Simulation summary

[r2SCAN+rVV10] Sr6AsS4 in No. 63: Sr 4d PDOS at E_F (states/eV/Sr atom) = 0.035, As 4s PDOS at E_F (states/eV/As atom) = 0.001, As 4p PDOS at E_F (states/eV/As atom) = 0.017, S 3p PDOS at E_F (states/eV/S atom) = 0.002
[r2SCAN] Y8Ge3PSe4 in No. 166: Y 4d PDOS at E_F (states/eV/Y atom) = 0.24, Ge 4s PDOS at E_F (states/eV/Ge atom) = 0.001, Ge 4p PDOS at E_F (states/eV/Ge atom) = 0.086, P 3p PDOS at E_F (states/eV/P atom) = 0.036, Se 4p PDOS at E_F (states/eV/Se atom) = 0.036
[r2SCAN] TaWCrMn in No. 216: Ta 5d PDOS at E_F (states/eV/Ta atom) = 0.16, W 5d PDOS at E_F (states/eV/W atom) = 0.12, Cr 3d PDOS at E_F (states/eV/Cr atom) = 0.40, Mn 3d PDOS at E_F (states/eV/Mn atom) = 0.23
[r2SCAN] Y2Au2Al in No. 127: Y 4d PDOS at E_F (states/eV/Y atom) = 0.90, Au 5d PDOS at E_F (states/eV/Au atom) = 0.074, Al 3p PDOS at E_F (states/eV/Al atom) = 0.50
[r2SCAN] V12IrSi3 in No. 47: V 3d PDOS at E_F (states/eV/V atom) = 1.08, Ir 5d PDOS at E_F (states/eV/Ir atom) = 0.32, Si 3p PDOS at E_F (states/eV/Si atom) = 0.15
[r2SCAN] Cu3Au in P63/mmc: Cu 3d PDOS at E_F (states/eV/Cu atom) = 0.10, Au 5d PDOS at E_F (states/eV/Au atom) = 0.096
[r2SCAN+rVV10] Tl3RhO3 in No. 11: Tl 6s PDOS at E_F (states/eV/Tl atom) = 0.011, Tl 6p PDOS at E_F (states/eV/Tl atom) = 0.029, Rh 4d PDOS at E_F (states/eV/Rh atom) = 0.13, O 2p PDOS at E_F (states/eV/O atom) = 0.029
[r2SCAN] LaScCo10 in No. 47: La 5d PDOS at E_F (states/eV/La atom) = 0.41, La 4f PDOS at E_F (states/eV/La atom) = 0.066, Sc 3d PDOS at E_F (states/eV/Sc atom) = 0.38, Co 3d PDOS at E_F (states/eV/Co atom) = 0.74
[r2SCAN+rVV10] La8S11 in No. 63: La 5d PDOS at E_F (states/eV/La atom) = 0.24, La 4f PDOS at E_F (states/eV/La atom) = 0.046, S 3p PDOS at E_F (states/eV/S atom) = 0.013
[r2SCAN] ordered Hf4.5Ti0.5In in No. 123: Hf 5d PDOS at E_F (states/eV/Hf atom) = 0.83, Ti 3d PDOS at E_F (states/eV/Ti atom) = 1.03, In 5s PDOS at E_F (states/eV/In atom) = 0.033, In 5p PDOS at E_F (states/eV/In atom) = 0.32
[r2SCAN] Zr6Ru5Pt in No. 71: Zr 4d PDOS at E_F (states/eV/Zr atom) = 0.53, Ru 4d PDOS at E_F (states/eV/Ru atom) = 0.52, Pt 5d PDOS at E_F (states/eV/Pt atom) = 0.72
[r2SCAN] Y3ScSi2 in No. 71: Y 4d PDOS at E_F (states/eV/Y atom) = 0.70, Sc 3d PDOS at E_F (states/eV/Sc atom) = 0.84, Si 3p PDOS at E_F (states/eV/Si atom) = 0.15
[r2SCAN] Bi6Ti3RuO18 in P1: Bi 6s PDOS at E_F (states/eV/Bi atom) = 0.037, Bi 6p PDOS at E_F (states/eV/Bi atom) = 0.014, Ti 3d PDOS at E_F (states/eV/Ti atom) = 0.032, Ru 4d PDOS at E_F (states/eV/Ru atom) = 1.36, O 2p PDOS at E_F (states/eV/O atom) = 0.15
[r2SCAN+U] CsCr2TiO8 in No. 12: Cr 3d PDOS at E_F (states/eV/Cr atom) = 0.43, Ti 3d PDOS at E_F (states/eV/Ti atom) = 0.33, O 2p PDOS at E_F (states/eV/O atom) = 0.074
[r2SCAN] MgIrPtAl in No. 216: Ir 5d PDOS at E_F (states/eV/Ir atom) = 0.48, Pt 5d PDOS at E_F (states/eV/Pt atom) = 0.38, Al 3p PDOS at E_F (states/eV/Al atom) = 0.24
[r2SCAN] Ti2V2W3 in No. 166: Ti 3d PDOS at E_F (states/eV/Ti atom) = 0.87, V 3d PDOS at E_F (states/eV/V atom) = 0.95, W 5d PDOS at E_F (states/eV/W atom) = 0.44
[r2SCAN] AgRhTeO6 in No. 163: Ag 4d PDOS at E_F (states/eV/Ag atom) = 0.86, Rh 4d PDOS at E_F (states/eV/Rh atom) = 1.32, Te 5s PDOS at E_F (states/eV/Te atom) = 0.013, Te 5p PDOS at E_F (states/eV/Te atom) = 0.040, O 2p PDOS at E_F (states/eV/O atom) = 0.32
[r2SCAN] Ti6FeAs2 in No. 189: Ti 3d PDOS at E_F (states/eV/Ti atom) = 0.65, Fe 3d PDOS at E_F (states/eV/Fe atom) = 0.94, As 4s PDOS at E_F (states/eV/As atom) = 0.003, As 4p PDOS at E_F (states/eV/As atom) = 0.040
[r2SCAN+rVV10] La3ScSb5 in No. 193: La 5d PDOS at E_F (states/eV/La atom) = 0.11, La 4f PDOS at E_F (states/eV/La atom) = 0.064, Sc 3d PDOS at E_F (states/eV/Sc atom) = 0.17, Sb 5s PDOS at E_F (states/eV/Sb atom) = 0.011, Sb 5p PDOS at E_F (states/eV/Sb atom) = 0.31
[r2SCAN] Ba2Ag3Sn6 in No. 189: Ba 5d PDOS at E_F (states/eV/Ba atom) = 0.40, Ag 4d PDOS at E_F (states/eV/Ag atom) = 0.064, Sn 5s PDOS at E_F (states/eV/Sn atom) = 0.076, Sn 5p PDOS at E_F (states/eV/Sn atom) = 0.39
[r2SCAN] Y4Pd12P in No. 229: Y 4d PDOS at E_F (states/eV/Y atom) = 0.15, Pd 4d PDOS at E_F (states/eV/Pd atom) = 0.11, P 3p PDOS at E_F (states/eV/P atom) = 0.45
[r2SCAN] HfPd2Zn3 in No. 191: Hf 5d PDOS at E_F (states/eV/Hf atom) = 1.65, Pd 4d PDOS at E_F (states/eV/Pd atom) = 0.19, Zn 3d PDOS at E_F (states/eV/Zn atom) = 0.014
[r2SCAN+rVV10] Cr2PaSe6 in No. 12: Cr 3d PDOS at E_F (states/eV/Cr atom) = 0.33, Pa 6d PDOS at E_F (states/eV/Pa atom) = 0.071, Pa 5f PDOS at E_F (states/eV/Pa atom) = 0.25, Se 4p PDOS at E_F (states/eV/Se atom) = 0.32
[r2SCAN] RhPd4Al5 in No. 123: Rh 4d PDOS at E_F (states/eV/Rh atom) = 0.58, Pd 4d PDOS at E_F (states/eV/Pd atom) = 0.21, Al 3p PDOS at E_F (states/eV/Al atom) = 0.29
[r2SCAN] La5CoAg2 in No. 55: La 5d PDOS at E_F (states/eV/La atom) = 1.29, La 4f PDOS at E_F (states/eV/La atom) = 0.12, Co 3d PDOS at E_F (states/eV/Co atom) = 0.40, Ag 4d PDOS at E_F (states/eV/Ag atom) = 0.054
[r2SCAN] YRh5InAs2 in No. 123: Y 4d PDOS at E_F (states/eV/Y atom) = 0.12, Rh 4d PDOS at E_F (states/eV/Rh atom) = 0.79, In 5s PDOS at E_F (states/eV/In atom) = 0.097, In 5p PDOS at E_F (states/eV/In atom) = 0.057, As 4s PDOS at E_F (states/eV/As atom) = 0.013, As 4p PDOS at E_F (states/eV/As atom) = 0.17
[r2SCAN] Pd4Cu5As in No. 12: Pd 4d PDOS at E_F (states/eV/Pd atom) = 0.28, Cu 3d PDOS at E_F (states/eV/Cu atom) = 0.12, As 4s PDOS at E_F (states/eV/As atom) = 0.074, As 4p PDOS at E_F (states/eV/As atom) = 0.54
[r2SCAN] Ti2Ta5 in No. 139: Ti 3d PDOS at E_F (states/eV/Ti atom) = 1.23, Ta 5d PDOS at E_F (states/eV/Ta atom) = 1.02
[r2SCAN+rVV10] TlAuSe in No. 74: Tl 6s PDOS at E_F (states/eV/Tl atom) = 0.005, Tl 6p PDOS at E_F (states/eV/Tl atom) = 0.014, Au 5d PDOS at E_F (states/eV/Au atom) = 0.011, Se 4p PDOS at E_F (states/eV/Se atom) = 0.061
[r2SCAN+rVV10] InRh4Te8 in No. 216: In 5s PDOS at E_F (states/eV/In atom) = 0.003, In 5p PDOS at E_F (states/eV/In atom) = 0.12, Rh 4d PDOS at E_F (states/eV/Rh atom) = 0.33, Te 5s PDOS at E_F (states/eV/Te atom) = 0.012, Te 5p PDOS at E_F (states/eV/Te atom) = 0.61
[r2SCAN] ScRuCuGa in No. 216: Sc 3d PDOS at E_F (states/eV/Sc atom) = 0.55, Ru 4d PDOS at E_F (states/eV/Ru atom) = 0.74, Cu 3d PDOS at E_F (states/eV/Cu atom) = 0.15, Ga 4s PDOS at E_F (states/eV/Ga atom) = 0.046, Ga 4p PDOS at E_F (states/eV/Ga atom) = 0.40
[r2SCAN] Ba5Ca7 in No. 25: Ba 5d PDOS at E_F (states/eV/Ba atom) = 1.06, Ca 3d PDOS at E_F (states/eV/Ca atom) = 0.48